Calculated properties

| Formula | Symmetry | Method | Quadrupole coupling size (Co) [MHz] | Highest NQR line (Co) [MHz] |
|---|---|---|---|---|
| NbCoPt2 | Pmmn | r²SCAN | 8.77 | 1.81 |